Simulation summary

| Compound | Space group | Theory | Hole mass (harmonic mean over directions) [m_e] |
|---|---|---|---|
| trigonal NaLi2ScP2 | P-3m1 | mBJ | 0.446 |